DFT results

Within r2SCAN, LiMgAs (111) in F4̄3m, No. 216 (remark: may be polar) is found to have a specific surface energy of 0.73 J/m^2.